First-principles data

* OsRuB2 (space group Imm2), element: Ru: PBEsol, harmonic PBEsol rms displacement of Ru along one axis at 298 K 0.043 Å